Compound	Space group	System	Functional	Remark	Result
xanthoconite Ag₃AsS₃	-	-	mBJ	doubtful	orientationally averaged effective hole mass (harmonic average) 1.266 m_e
Li2SbVO6	R-3	-	r2SCAN+rVV10	-	orientationally averaged effective hole mass (harmonic average) 1.831 m_e
Sn₃PbO₈	Cmmm, #65	-	LAK	-	orientationally averaged effective hole mass (harmonic average) 1.582 m_e
W2MoO9	Cmmm	+2.25% biaxial strain in the (001) plane	PBE	doubtful: the gap is so narrow that the bands may be inverted	orientationally averaged effective hole mass (harmonic average) 1.960 m_e
monoclinic WO3	P21/c	+2% biaxial strain in the (001) plane	PBEsol	doubtful	orientationally averaged effective hole mass (harmonic average) 1.813 m_e
Mo₂SSe₃	-	ultrathin sheet, +0.75% in-plane biaxial strain	PBEsol	-	orientationally averaged effective hole mass (harmonic average) 0.624 m_e; energy difference ΔE with respect to the unstrained lattice 1.337 meV atom⁻¹; average in-plane stress (tensile positive) 1.097 N/m
PbRbCsCl₆	F4̄3m, #216	-	LDA	doubtful	orientationally averaged effective hole mass (harmonic average) 1.235 m_e
AlGa₅N₆	Cm, #8	+4.5% biaxial strain in (100), no Poisson relaxation	RPBE	-	orientationally averaged effective hole mass (harmonic average) 0.349 m_e; energy difference ΔE with respect to the unstrained lattice 53.31 meV atom⁻¹; avg. in-plane stress (+ = tension) 14.39 GPa